Calculated properties

r2SCAN on HSE06 geometries gives a Pt atom occupying an In lattice site (Pt_In) in InP (indium phosphide) (charge +1, spin 1, about Cs symmetry, nucleus: P with 1 Pt at 2.36 Å and 3 In at 2.60 to 2.61 Å, 2.36 Å from the atom with the most spin) (remark: the ground state is unsure; the isotropic part lacks core polarization) an isotropic hfcc a(³¹P) of 156 MHz and a ³¹P anisotropic hyperfine coupling constant b (A∥ = a + 2b) of 30.4 MHz.
PBEsol on HSE06 geometries gives a Zn atom occupying a Ga lattice site next to a Zn atom occupying a Ga lattice site (Zn_Ga–Zn_Ga) in GaP (gallium phosphide) (charge -1, spin 1/2, about C2v symmetry, nucleus: P with 4 Ga at 2.36 to 2.38 Å, 7.7 Å from the atom with the most spin, mean of 2 alike) (remark: probably depends on the cell's size; the isotropic part lacks core polarization; in a test radical the isotropic part was over 25% off the all-electron value) an isotropic hfcc a(³¹P) of 9.16 MHz and a ³¹P anisotropic hyperfine coupling constant b (A∥ = a + 2b) of 10.1 MHz.